At the TASK level, substitutional C on an O site with added H near the amorphous HfO2/amorphous InGa3Zn2O8 interface (6.8 Å from interface 2 on the amorphous InGa3Zn2O8 side) (remark: one site in one model; a metastable level in HSE06; the glass itself may hold the carrier; includes a wider rearrangement of the stack; the same calculation in HSE06 missed its lab check) shows a thermodynamic transition level ε(+2/+1) relative to the valence band maximum of amorphous InGa3Zn2O8 of 0.63 eV and a thermodynamic transition level ε(+1/0) relative to the valence band maximum of amorphous InGa3Zn2O8 of 2.07 eV.
According to DFT-r2SCAN, C-on-O substitutional defect near the amorphous Al2O3/amorphous InGa3Zn2O8 heterointerface (5.9 Å from interface 1 on the amorphous InGa3Zn2O8 side) (remark: one site in one model; one charge is only metastable; includes a wider rearrangement of the stack; an unsure charge correction; the same calculation in HSE06 missed its lab check) has a thermodynamic transition level ε(+6/+4) relative to the valence band maximum of amorphous InGa3Zn2O8 of 2.75 eV.